First-principles data

We ran r²SCAN+rVV10 on polar orthorhombic (Pca21) Hf0.5Zr0.5O2 with Al on 6.25% of the cation sites and F on 3.12% of the anion sites (stress-free, one quasi-random Hf15Zr15Al2O62F2 cell) and found that its Al effective coordination number is 5.9, its mean interatomic distance from Al to its bonded neighbors is 1.946 Å, its Hf effective coordination number is 6.6, its mean interatomic distance from Hf to its bonded neighbors is 2.122 Å, its Zr effective coordination number is 6.6 and its mean interatomic distance from Zr to its bonded neighbors is 2.138 Å.